Calculated properties

rhombohedral BaCa₆ [R-3, no. 148], (11-20) surface, 8.2 Å thick layer by DFT (r2SCAN) (remark: doubtful: it includes the strain energy of another functional's geometry) -> surface energy σ 0.6 J/m2
tetragonal Pb₄SnTe₅ [I4/mmm, no. 139], (110) surface, 9.6 Å thick layer by MACE-MPA-0 (machine-learned potential) -> surface energy σ 0.2 J/m2
monoclinic In₆Ga₂Bi [C2/m, no. 12], (010) surface, 7.0 Å thick layer by DFT-PBEsol -> surface energy σ 0.4 J/m2
rhombohedral CoPd₂Ni [R3m, no. 160], (11-20) surface, 4.0 Å thick layer by DFT (LDA) (remark: doubtful: it includes the strain energy of another functional's geometry) -> surface energy σ 2.6 J/m2
Zr4N3 [I4/mmm], (100) surface, 4.5 Å film by HSEsol (remark: doubtful: it includes the strain energy of another functional's geometry) -> surface energy σ 1.8 J/m2
La2AlSi [P21/m], (100) surface, 17.5 Å film by DFT (LDA) (remark: doubtful: it includes the strain energy of another functional's geometry) -> surface energy σ 1.2 J/m2
orthorhombic Sr₂CaIr [Pnma, no. 62], (010) surface, 4.8 Å thick layer by DFT (r2SCAN) -> surface energy σ 0.5 J/m2
VHfTaC3 [I4mm], (100) surface, 7.8 Å film by HISS+SOC (remark: doubtful: it includes the strain energy of another functional's geometry) -> surface energy σ 3.3 J/m2